Calculated properties

Reacted H2O2 (split into 2 × OH (on Si)) on bare β-Si3N4(0001) (coverage 0.67 per nm²) was studied in r²SCAN on r²SCAN+rVV10 geometries (remark: the surface is metastable, as it has a lower form; other products may be lower), where its adsorbate-induced VL shift vs. the surface before adsorption equals 0.40 eV.
Intact adsorbed SiF2 on clean α-Al2O3(0001) (coverage 0.73 per nm²) was studied in r²SCAN on r²SCAN+rVV10 geometries (remark: partly dissociated, with a bond stretched by over 18%; at best metastable, as a reacted form is lower), where its adsorbate-induced VL shift vs. the surface before adsorption equals 0.25 eV.
Within r²SCAN on r²SCAN+rVV10 geometries, intact adsorbed Hf(NEt2)4 on α-cristobalite SiO2(101) with 2.4 OSiMe3 and 2.4 OH per nm² (coverage 0.61 per nm²) (remark: one of several forms of this termination) is found to have an adsorbate-induced VL shift vs. the surface before adsorption of 0.11 eV.
Within r²SCAN on r²SCAN+rVV10 geometries, the adsorbed product of the step O-H* + ZnEt2 → O-ZnEt* + C2H6 on HfO2(-111) (monoclinic, hydroxylated, 2.3 terminal OH + 2.3 bridging OH + 2.3 H2O per nm²) (coverage 0.76 per nm²) (remark: the product may have lower forms) is found to have an adsorbate-induced VL shift vs. the surface before adsorption of 0.06 eV.
Reacted MoF6 (turned into F6MoO (with O from the slab, on Ga)) on GaN(0001) with its top Ga layer fully capped by OH and H2O in a 3:1 ratio (coverage 0.95 per nm²) was studied in r²SCAN on r²SCAN+rVV10 geometries (remark: the slab has an unscreened polarization field; the surface is metastable, as it has a lower form; other products may be lower), where its adsorbate-induced VL shift vs. the surface before adsorption equals 0.89 eV.
Intact adsorbed Zr(NMe2)4 on Si(100)-(2×1), with one F on each dimer atom (coverage 0.85 per nm²) was studied in r²SCAN on r²SCAN+rVV10 geometries (remark: at best metastable, as a reacted form is lower), where its adsorbate-induced VL shift vs. the surface before adsorption equals -1.48 eV.
Intact adsorbed N2H4 on clean (110) surface of In0.5Ga0.5As (coverage 0.69 per nm²) was studied in r²SCAN on r²SCAN+rVV10 geometries (remark: the alloy is an ordered stand-in), where its adsorbate-induced VL shift vs. the surface before adsorption equals -0.20 eV.